Simulation summary

LDA run on InP finished: shear modulus (Hill average) = 34.10 GPa, Young's modulus (Hill average) = 88.20 GPa, elastic constant C11 = 101.0 GPa, elastic constant C12 = 56.26 GPa, elastic constant C44 = 45.21 GPa, Poisson's ratio (Hill average) = 0.293 [measured: shear modulus = 36.5 GPa (zincblende, isotropic polycrystal average), Young's modulus = 86 GPa, C11 = 102.2 GPa (zinc-blende, single crystal, 298 K, average of three measurements, ultrasound velocity), C12 = 57.6 GPa (cubic ZnS structure), C44 = 46 GPa (single crystal, 298 K), Poisson's ratio = 0.36]
PET-MAD-S 1.6 (machine-learned potential) run on Hf3Nb5C5N3 (space group Amm2) finished: shear modulus (Hill average) = 149.6 GPa, Young's modulus (Hill average) = 376.4 GPa, highest zone-centre vibration of the computed cell = 647.7 cm⁻¹, Poisson's ratio (Hill average) = 0.258, longitudinal speed of sound in a polycrystal = 6.791 km/s, transverse speed of sound in a polycrystal = 3.879 km/s
PBE run on NaCd₂Ga (space group F4̄3m, #216) finished: shear modulus (Hill average) = 6.70 GPa, Young's modulus (Hill average) = 18.77 GPa, highest zone-centre vibration of the computed cell = 175.4 cm⁻¹, Poisson's ratio (Hill average) = 0.401
MACE-MPA-0 (machine-learned potential) run on Y₃C₂I (space group P3̄m1, #164) finished: shear modulus (Hill average) = 41.98 GPa, Young's modulus (Hill average) = 106.9 GPa, elastic constant C11 = 172.3 GPa, elastic constant C12 = 61.22 GPa, elastic constant C13 = 34.10 GPa, elastic constant C33 = 120.7 GPa
SevenNet-0 (machine-learned potential) run on Ba₄BiSb (space group I4mm, #107) finished: shear modulus (Hill average) = 8.66 GPa, Young's modulus (Hill average) = 22.70 GPa, elastic constant C11 = 23.51 GPa, elastic constant C12 = 13.09 GPa, elastic constant C13 = 16.69 GPa, elastic constant C33 = 54.55 GPa
MACE-MPA-0 (machine-learned potential) run on CsRbSnCl₆ (space group F4̄3m, #216) finished: shear modulus (Hill average) = 5.12 GPa, Young's modulus (Hill average) = 12.65 GPa, highest zone-centre vibration of the computed cell = 286.9 cm⁻¹, energy of mixing from Cs2SnCl6 and Rb2SnCl6 in the Fm-3m structure = 1.596 meV/atom, Poisson's ratio (Hill average) = 0.236, longitudinal speed of sound in a polycrystal = 2.202 km/s
SevenNet-l3i5 (machine-learned potential) run on YAgF₄ (space group R3̄m, #166) finished: shear modulus (Hill average) = 19.03 GPa, Young's modulus (Hill average) = 52.14 GPa, elastic constant C11 = 123.3 GPa, elastic constant C12 = 57.99 GPa, elastic constant C13 = 43.90 GPa, elastic constant C33 = 81.56 GPa
PBEsol run on HfSnSiGeO₈ (space group Cmm2, #35) finished: shear modulus (Hill average) = 120.7 GPa, Young's modulus (Hill average) = 309.0 GPa, highest zone-centre vibration of the computed cell = 825.5 cm⁻¹, energy of mixing from Sn2SiGeO8 and Hf2SiGeO8 in the Cmmm structure = 9.339 meV/atom, Poisson's ratio (Hill average) = 0.280, longitudinal speed of sound in a polycrystal = 7.526 km/s
Stillinger-Weber (force field) run on Cd₂ZnHgTe₄ (space group Cm, #8) finished: shear modulus (Hill average) = 18.64 GPa, Young's modulus (Hill average) = 49.15 GPa, highest zone-centre vibration of the computed cell = 255.6 cm⁻¹, energy of mixing from CdHgTe2 and CdZnTe2 in the Cm structure = 3.212 meV/atom, Poisson's ratio (Hill average) = 0.318, longitudinal speed of sound in a polycrystal = 3.304 km/s
PET-OMAD-S (machine-learned potential) run on Cd₂Zn₂Se₃Te (space group Cm, #8) finished: shear modulus (Hill average) = 18.56 GPa, Young's modulus (Hill average) = 49.70 GPa, Poisson's ratio (Hill average) = 0.339, longitudinal speed of sound in a polycrystal = 3.674 km/s, transverse speed of sound in a polycrystal = 1.815 km/s, elastic Debye temperature = 203.4 K
GFN1-xTB (tight binding) run on GaAl₂P₃ (space group Imm2, #44) finished: shear modulus (Hill average) = 36.94 GPa, Young's modulus (Hill average) = 93.44 GPa
MACE-MPA-0 (machine-learned potential) run on Mg3CdZn2O6 (space group P3m1) finished: shear modulus (Hill average) = 70.82 GPa, Young's modulus (Hill average) = 184.2 GPa, highest zone-centre vibration of the computed cell = 546.3 cm⁻¹, Poisson's ratio (Hill average) = 0.300, longitudinal speed of sound in a polycrystal = 6.745 km/s, transverse speed of sound in a polycrystal = 3.603 km/s